DFT results

tetragonal GeOSe in P-4
functional: r2SCAN
m* of holes parallel to the (001) plane: 0.84 m0
hole effective mass along [001]: 19 m0

tetragonal Y3NiRh2 in P4/mmm
functional: r2SCAN
position of the reflectivity dip: 500 nm
reflectance R(λ_dip): 36 %

orthorhombic Ho4GaSbS9 in Aea2
functional: r2SCAN
number of 5d electrons per holmium atom in filled states: 1.8
number of 4s electrons per gallium atom in filled states: 0.9
DOS-weighted average of E − E_VBM over occupied Ga 4s states: -7.56 eV
number of 4p electrons per gallium atom in filled states: 1.7
number of 5s electrons per antimony atom in filled states: 1.8
DOS-weighted average of E − E_VBM over occupied Sb 5s states: -7.95 eV

Y2MnFeCl2 in P3m1
functional: r2SCAN+rVV10
interband imaginary permittivity ε″ at 3 eV: 6.7
interband imaginary permittivity ε″ at 5 eV: 5.0

monoclinic SrLaAgS3 in C2/m
functional: r2SCAN+rVV10
hull distance: 49 meV/atom
E_coh: 4.98 eV/atom
ρ_calc: 4.81 g/cc

PbCuVO4(OH) in Pnma
functional: r2SCAN
bulk elastic modulus: 81 GPa

orthorhombic NiPt4Ga in Cmmm
functional: r2SCAN
total magnetic moment per atom: 0.2 μ_B/atom

hexagonal Zr3IrAl3Si2 in P-62m
functional: r2SCAN
Fermi-level density of states g(EF) in the presence of SOC: 0.53 per eV per atom
cohesive energy with SOC: 5.65 eV/atom

Ba2ZnRhO6 in Fm-3m
functional: r2SCAN shifted to the HSE06 gap
refractive index in the long-wavelength limit: 3.00
clamped-ion dielectric permittivity ε(∞): 9.02
refractive index n (λ = 589 nm): 2.27
photon energy hν at the 1 per micron onset of direct absorption: 1.55 eV
theoretical E_onset − Eg: 0.36 eV
photon energy hν at the 10 per micron onset of direct absorption: 1.63 eV

triclinic C4H12BN in P-1
functional: r2SCAN+rVV10 shifted to the HSE06 gap
photon energy hν at the 1 per micron onset of direct absorption: 7.17 eV
theoretical E_onset − Eg: 0.32 eV
photon energy hν at the 10 per micron onset of direct absorption: 7.65 eV
direct optical absorption coefficient α at λ = 589 nm: 0.00 per μm
ideal solar conversion efficiency of a 0.5 micron thick PV cell without phonon-assisted absorption: 0.0 %

orthorhombic InB4O7 in Pmn21
functional: r2SCAN
number of 5s electrons per indium atom in filled states: 1.1
DOS-weighted average of E − E_VBM over occupied In 5s states: -3.11 eV
number of 5p electrons per indium atom in filled states: 0.7
DOS-weighted average of E − E_VBM over occupied In 5p states: -4.56 eV
number of 2p electrons per boron atom in filled states: 1.1
DOS-weighted average of E − E_VBM over occupied B 2p states: -8.12 eV

Sr2TiO(AsO4)2 in Cc
functional: r2SCAN
46 component of the elastic stiffness tensor in Voigt notation: -2.3 GPa